First-principles data

Al(CH3)3* ⟶ Al(CH3)2* + CH3* on Al/Rh-terminated RhAl(110) with a PF3 areal density of 3.0 per nm², 1.01 nm² surface supercell | rev-vdW-DF2 (remark: this method missed its lab check on clean surfaces' barriers) | reverse activation energy relative to the separately adsorbed products: 0.48 eV | apparent activation energy relative to the gas-phase reactant: -1.18 eV
zinc-blende gallium arsenide (F-43m), Ta_i, charge state +2, 3 unpaired electrons, free-carrier scattering neglected, defect concentration 1 × 10²⁰ cm⁻³ | PBEsol (partly with r2SCAN force constants) + T-matrix and Boltzmann transport (remark: the same calculation in r2SCAN missed its lab check on dopants that give free carriers; the defect's scattering is probably a little low; leaves out scattering by the defect's spin or reorientation) | κ_L at 200 K: 24.9 W/(m K) | κ_L at 400 K: 14.8 W/(m K) | κ_L at 600 K: 10.6 W/(m K)
α-Al2O3 (R-3c), F on O's site next to Zn on Al's site, charge -1, spin 1/2, about C1 symmetry, nucleus: Al with 6 O at 1.85 to 1.98 Å, 4.71 Å from the atom with the most spin | DFT-HSE06 (remark: this charge is never the stable one; the isotropic part lacks core polarization) | a_iso(²⁷Al): 43.8 MHz | ²⁷Al dipolar hyperfine coupling b (A_∥ = a_iso + 2b): 1.61 MHz
polar orthorhombic (Pca21) Hf0.5Zr0.5O2 with Zn on 3.12% of the cation sites and compensating vacancies on 1.56% of the O sites, (111) film at +2% biaxial strain, one quasi-random Zr16Hf15ZnO63 cell, uniform polarization reversal with the polar and spacer layers swapping roles | HSE06 on r2SCAN+rVV10 geometries (remark: not checked against measurements; may be too low, as this method's own top may lie elsewhere; another path to the same state is lower) | polarization switching barrier: 29.9 meV per formula unit